Calculated properties

## C (Fd-3m), in shear on (111) along [-1-12], other stresses relaxed
r²SCAN results
remark: this method missed its lab check
ideal-strength-to-shear-modulus ratio: 0.263